First-principles data

| Crystal | Space group | Case | Functional | Electron effective mass m* [mₑ] |
|---|---|---|---|---|
| monoclinic AlB<sub>3</sub>P<sub>3</sub>As | Cm, no. 8 | - | vdW-DF-C09 | 0.36 |
| chalcopyrite MgSiP<sub>2</sub> | - | +0.5% [100] uniaxial strain | HSE06 | 0.34 |